Ba₂Br₂MgS₂ (I4/mmm), +3.6% (001) biaxial strain / hybrid DFT (HSE06) / lattice strain perpendicular to the (001) planes -2.243 %
TaNbCo3Al3 (P4mm), -1% biaxial strain in the (001) plane / DFT (r2SCAN) / lattice strain perpendicular to the (001) planes 1.238 %
ordered W₀.₅Mo₀.₅Ge₀.₅Si₁.₅ (P4mm), +0.75% (001) biaxial strain / DFT (r2SCAN) / lattice strain perpendicular to the (001) planes -0.270 %
Fe-Co-Rh compound Fe₅CoRh₂ (I4/mmm), -2.25% (001) biaxial strain / DFT (PBEsol) / lattice strain perpendicular to the (001) planes 2.764 %
C₄CoHgN₄Se₄ (I4̄), +1.6% (001) biaxial strain / hybrid DFT (HSE06) / lattice strain perpendicular to the (001) planes -1.971 %
ordered NbMo₀.₅W₀.₅Se₄ (Pm), +2% (001) biaxial strain / r2SCAN+D3(BJ) / lattice strain perpendicular to the (001) planes -0.973 %
Br₂GeI₂Rb₂ (I4/mmm), -1% (001) biaxial strain / hybrid DFT (HSE06) / lattice strain perpendicular to the (001) planes 0.465 %
hafnium rhodium indium silicide (HfRh₄In₂Si) (P4/mmm), -1% (001) biaxial strain / DFT (r2SCAN) / lattice strain perpendicular to the (001) planes 1.293 %
Ba2Nb5O9 (P4/mmm), +3% biaxial strain in the (001) plane / DFT (r2SCAN) / lattice strain perpendicular to the (001) planes -1.858 %
Cs2UO4 (I4/mmm), +1.5% biaxial strain in the (001) plane / DFT (r2SCAN) / lattice strain perpendicular to the (001) planes -1.145 %
Cr-Co-Pt compound CrCoPt₆ (P4mm), +1% (001) biaxial strain / DFT (r2SCAN) / lattice strain perpendicular to the (001) planes -1.099 %
francium copper chloride (Fr₂CuCl₅) (P4/mmm), +0.75% (001) biaxial strain / DFT (r2SCAN) / lattice strain perpendicular to the (001) planes -0.389 %
Ru-Rh-Co-Al compound RuRhCo₂Al₄ (I4/mmm), +1.5% (001) biaxial strain / DFT (r2SCAN) / lattice strain perpendicular to the (001) planes -0.914 %
Ti-Mo compound Ti₃Mo₄ (I4/mmm), +0.8% (001) biaxial strain / DFT (r2SCAN) / lattice strain perpendicular to the (001) planes -0.706 %
copper thiochromite (I4₁/amd), +2% (001) biaxial strain / DFT (PBEsol) / lattice strain perpendicular to the (001) planes -2.076 %
scheelite-type barium molybdate (I4₁/a), +1.5% (001) biaxial strain / hybrid DFT (HSE06) / lattice strain perpendicular to the (001) planes -1.473 %
Ir-Co-Ni compound Ir₁₂Co₂Ni (I4/m), +1.6% (001) biaxial strain / DFT (PBEsol) / lattice strain perpendicular to the (001) planes -1.494 %
V-Pd compound VPd₃ (Pm3̄m), +0.5% (001) biaxial strain / DFT (r2SCAN) (remark: doubtful: the run may have ended in a false, metastable or unconverged electronic or spin state) / lattice strain perpendicular to the (001) planes -0.441 %
Cr-Pd compound CrPd₃ (I4/mmm), -0.8% (001) biaxial strain / DFT (PBEsol) / lattice strain perpendicular to the (001) planes 0.954 %
Al₂Ir₂MnPdTi₂ (P4̄m2), +2.4% (001) biaxial strain / DFT (r2SCAN) / lattice strain perpendicular to the (001) planes -2.661 %
CCrFe₂Sn (P4/mmm), -2% (001) biaxial strain / DFT (PBEsol) / lattice strain perpendicular to the (001) planes 0.999 %
Ir5CuAl4 (P4/mmm), -1.5% biaxial strain in the (001) plane / DFT (r2SCAN) / lattice strain perpendicular to the (001) planes 1.379 %
Mn-Fe-Pt-Ni compound MnFe₂PtNi₂ (P4mm), +1% (001) biaxial strain / DFT (PBEsol) (remark: doubtful) / lattice strain perpendicular to the (001) planes -1.086 %
Mg-Hf-Ni compound MgHf₂Ni₉ (P4/mmm), +0.8% (001) biaxial strain / DFT (r2SCAN) / lattice strain perpendicular to the (001) planes -0.858 %